CsRb2Bi3Te2SSe3 (Cm) by PET-OMat-S (machine-learned potential) -> mixing energy relative to Cs3Bi3Te2SSe3 and Rb3Bi3Te2SSe3 in the Cm structure 1.445 meV/atom